First-principles data

When hexagonal Sn2Sr (space group P6/mmm) is calculated with GGA-PBEsol, the formation energy per atom is -0.47 eV per atom.